DFT results

Formula  Symmetry  Case  Theory  Remark  Result
H-terminated Ge(111) (one H per surface Ge atom)  -  etch step (*Ge)3GeH + NH3(g) → (*Ge)2GeH(NH2) + *GeH (NH3 breaking the Ge-Ge back bond), periodic slab with a lateral area of 1.25 nm²  HSE06-D3(BJ)//r2SCAN+rVV10  r2SCAN+rVV10 missed its lab check on barriers  ΔE‡ relative to the adsorbed reactants 2.14 eV; transition-state energy minus the sum of the isolated reactant energies 2.00 eV; reverse barrier height 0.74 eV; largest energy rise from any state to a later one on the reaction profile (overall barrier) 2.14 eV
hydroxylated monoclinic HfO2(-111), with 2.3 terminal OH and 2.3 bridging OH per nm²  -  Cl atom (bonded to Al, and to Hf of the surface) of intact adsorbed AlMe2Cl, coverage 0.76 per nm²  r2SCAN ΔSCF on r2SCAN+rVV10 geometries  its lab check passed, but had no case like this  BE(Cl 2p3/2) relative to E_vac of the surface prior to adsorption (single-line experimental calibration) 203.76 eV
CH₃C(O)O adsorbate on Mo(111)  -  -  optB88-vdW//rev-vdW-DF2  the same calculation in rev-vdW-DF2 missed its lab check  formation energy relative to CH₄(g), H₂O(g) and H₂(g) -0.19 eV
amorphous InGaZnO₄ bearing 6.9 OH groups per square nanometer  -  O atom (bonded to O and Ga of the surface) of adsorbed atomic O, adsorption density 0.86 nm⁻²  r2SCAN+rVV10  one small patch, and a learned potential made the glass; the surface is metastable, as it has a lower form; a bond of the surface opens  O–O bond length to the surface 1.49 Å; O–Ga bond length to the surface 1.87 Å; vertical position with respect to the top non-H surface atom prior to adsorption 0.3 Å
clean silicon (001) surface with a 2×1 reconstruction  -  neutral In atom on Si's site, 2.36 nm² slab cell  r2SCAN+rVV10  -  average indium–host bond length in the first atomic layer of the surface 2.56 Å; average In–host bond length for In in the second atomic layer 2.67 Å; mean length of the In atom's bonds to the host (in the third atomic layer (between the dimer rows)) 2.54 Å; mean length of the In atom's bonds to the host (in the third atomic layer (under a dimer row)) 2.77 Å; mean length of the In atom's bonds to the host (in the fourth atomic layer (between the dimer rows)) 2.55 Å; average bond length between an In atom in the sixth atomic layer and its host neighbors 2.53 Å
low-cristobalite SiO₂(101) carrying 4.9 single silanol (≡Si–OH) sites per nm²  -  etch step (*O)3Si(SH) + HF(g) → (*O)3SiF + H2S(g) (HF replacing SH), periodic slab with a lateral area of 1.63 nm²  transition-state theory on RPBE//r2SCAN+rVV10  r2SCAN+rVV10 missed its lab check on barriers  base-10 logarithm of the reaction rate in s⁻¹ per unoccupied site, starting from the gaseous reactant at 1 Torr and 25 °C -16.5; base-10 logarithm of the reaction rate in s⁻¹ per unoccupied site, starting from the gaseous reactant at 1 Torr and 250 °C -8.3; base-10 logarithm of the reaction rate in s⁻¹ per unoccupied site, starting from the gaseous reactant at 1 Torr and 600 °C -3.8; base-10 logarithm of the first-order rate constant in s⁻¹ for reaction of the adsorbed reactant at 25 °C -12.0; base-10 logarithm of the first-order rate constant in s⁻¹ for reaction of the adsorbed reactant at 250 °C -1.6; base-10 logarithm of the first-order rate constant in s⁻¹ for reaction of the adsorbed reactant at 600 °C 4.0
gaseous c-C4HF7  -  name: heptafluorocyclobutane  binary-encounter-Bethe (BEB) theory on Hartree-Fock orbitals with an ωB97M-V threshold  not checked against measurements; its ionization threshold is unsure  electron kinetic energy at the ionisation cross-section peak (E_peak) 122 eV
diamond cubic silicon  -  nearest-neighbor B_Si–Feᵢ pair, charge 0, spin 3/2, about C3v symmetry, nucleus: Si with 1 B at 2.07 Å and 3 Si at 2.39 Å, 4.33 Å from the atom with the most spin  PBEsol on HSE06 geometries  -  ∫(ρ↑ − ρ↓) dV over the atom's Voronoi cell 0.026 electrons
HNMe2 adsorbed on fluorinated bixbyite In2O3(111), with 3.4 bridging F per nm²  -  molecularly adsorbed at 0.56 per nm²  r2SCAN+rVV10  -  net Bader charge of the adsorbate 0.14 e; adsorption-induced vacuum level shift -0.52 eV
gaseous SiMe2(iBu)  -  name: isobutyldimethylsilicon  ωB97M-V//ωB97X-D3(BJ)  -  positive-ion energy change on relaxing from the neutral's geometry -1.13 eV; negative-ion energy change on relaxing from the neutral's geometry -0.60 eV
YIr3B2  P6/mmm  r2SCAN structure  HSE06 hybrid DFT  -  ⟨v_F⟩ 6.82 ×10⁵ m/s
Ru(0001) (clean surface)  -  reaction Ru(EtCp)2 → C14H17Ru* + H* (by C-H scission; Ru(EtCp)2 = bis(ethylcyclopentadienyl)ruthenium) at a full inhibitor layer of butanal (bound by butanal → C4H7O* + ½ H2; 3.8 per nm²), less one molecule per cell,, A = 1.57 nm², P = 10 Pa  transition-state theory on optB88-vdW//r2SCAN+rVV10  not checked against measurements; assumes that the H is carried off; the inhibitors move aside, over an unknown barrier; with estimated vibrations  common logarithm of the net per-site reaction rate in s⁻¹ at 150 °C, competition from other reactions ignored 4.2; common logarithm of the net per-site reaction rate in s⁻¹ at 250 °C, competition from other reactions ignored 4.1; common logarithm of the net per-site reaction rate in s⁻¹ at 350 °C, competition from other reactions ignored 3.8
clean silicon (001) surface with a 2×1 reconstruction  -  reaction H2O(g) → OH* + H* (dissociative adsorption) at neighbouring atoms of two dimers in one row (bare Ge and bare Ge), 2.36 nm² slab cell  transition-state theory on HSE06-D3(BJ)//r2SCAN+rVV10  r2SCAN+rVV10 missed its lab check on barriers; a state with two lone dangling bonds may have a lower, spin-polarized form; the adsorbed state is at another site  log₁₀ of the first-order rate constant for reaction from the adsorbed state, in s⁻¹, at 400 °C 4.4; log₁₀ of the first-order rate constant for reaction from the adsorbed state, in s⁻¹, at 600 °C 6.2; log₁₀ of the first-order rate constant for reaction from the adsorbed state, in s⁻¹, at 800 °C 7.4; log₁₀ of the first-order rate constant for reaction from the adsorbed state, in s⁻¹, at 1000 °C 8.2
orthorhombic Ru₂Si  Pnma, No. 62  -  rev-vdW-DF2  -  ω_max (no LO–TO splitting) 380 cm⁻¹; zero-point vibrational energy 0.041 eV per atom; vibrational entropy S_vib(298 K), per mol f.u. 80.7 J/(mol K)
5-layer stack of WS2 in AbA BcB CaC AbA CaC stacking  -  registry given bottom first, anions in caps  HSE06 on r2SCAN+rVV10 geometries  not checked against measurements  CBM energy at the K point referenced to the top-surface vacuum level -3.899 eV; CBM weight on layer 1 from the bottom 100 %; CBM weight on layer 2 from the bottom 0.00 %; CBM weight on layer 3 from the bottom 0.00 %; CBM weight on layer 4 from the bottom 0.00 %; CBM weight on layer 5 from the bottom 0.00 %
wurtzite aluminum nitride  P6₃mc, No. 186  nearest-neighbor Vac_Al–Hᵢ pair, charge 0, spin 1, about Cs symmetry, nucleus: N with 3 Al at 1.87 to 1.89 Å, with the most spin, mean of 2 alike  HSE06 hybrid DFT  -  principal component of A(¹⁴N) with the smallest absolute value -3.18 MHz; nitrogen-14 hyperfine interaction tensor eigenvalue with the middle absolute value -3.48 MHz; largest-magnitude principal value of the ¹⁴N hyperfine tensor 48.9 MHz; core contribution to A_iso(¹⁴N) -17.4 MHz
gaseous (SiH3)2O  -  name: disiloxane  ωB97X-D3(BJ)  -  Si–H interatomic distance (central atom to ligand) 1.483 Å; Si–O interatomic distance (central atom to ligand) 1.638 Å; smallest H-Si-H angle (at the central atom) 109 degrees; largest H-Si-H angle (at the central atom) 110 degrees; smallest H-Si-O angle (at the central atom) 108 degrees; largest H-Si-O angle (at the central atom) 110 degrees
adsorbed Se atom (Se_ad) on free-standing monolayer 1T-ZrSe₂  -  -  rev-vdW-DF2  a carrier spreads over the cell; one charge is never the lowest in HSE06 (negative U); such values missed their lab check  acceptor ionization energy (0/-) 0.94 eV; E_c − ε(0/-) -0.48 eV; ε(0/-1) vs. vacuum -4.82 eV; ε(-/2-) − E_v 0.48 eV; E_c − ε(-/2-) -0.02 eV; ε(-1/-2) vs. vacuum -5.28 eV
GaMe3 adsorbed on bare rutile SnO2(110)  -  coverage 0.78 per nm², intact  r2SCAN+rVV10  not checked against measurements; depends on the slab's thickness; at best metastable, as a reacted form is lower in r2SCAN+rVV10  adsorbate binding energy E_b (more negative = stronger binding) -1.25 eV
the gas-phase dissociation IrMe(CO)3⁺ → Ir(CO)3⁺ + CH3  -  -  ωB97M-V//ωB97X-D3(BJ)  not checked against measurements  0 K dissociation energy 2.16 eV
3C-SiC (F-43m) with Ga on 1.56% of the Si sites (7.6×10²⁰ cm⁻³)  -  periodic array of neutral dopants, at the undoped r2SCAN lattice, no spin-orbit coupling  r2SCAN meta-GGA  not checked against measurements  folding-corrected band slope dE/dk at the Fermi surface relative to the undoped band's 0.88; retained spectral weight (unfolded band, Fermi surface) 76 %; projection of the band onto Ga atoms at the Fermi surface 4.8 %; wavefunction weight of the undoped band on the replaced atom at k_F 0.4 %
amorphous mixed oxide of indium, gallium and zinc in the atomic proportions 3:1:1  -  O atom (bonded to 3 In and 1 Ga; 3.41 Å from the defect) at an O vacancy holding two H (charge +2; as one H on metal and a hydroxyl; the missing O was bonded to 2 In and 2 Zn; nearest metals In at 2.0 Å, Zn at 2.2 Å, In at 2.4 Å, Zn at 2.7 Å and Zn at 3.1 Å)  r2SCAN meta-GGA  not checked against measurements; a learned potential made the glass; without the cell's charged background, about 0.2 eV higher per unit of positive charge; with the core hole its sign may differ  initial-state contribution to the O 1s binding energy shift from the average over O atoms in the defect-free film -0.05 eV; O 1s binding energy shift in the initial-state approximation, relative to the same atom without the defect 0.09 eV
cubic TlHg  Pm3̄m, No. 221  r2SCAN-relaxed structure  HSE06 + Boltzmann transport with a constant mean free path  the same calculation in r2SCAN missed its lab check  Hall carrier concentration n_H at 295 K (from the magnitude of the mean R_H) 2.40 ×10²² cm⁻³; μ_H(295 K) per nm of mean free path 2.92 cm² V⁻¹ s⁻¹
(312) twin grain boundary in MnP-structure NiSi  -  -  r2SCAN meta-GGA  not checked against measurements; a lower structure may exist  work of separation of the interface 2.79 J/m2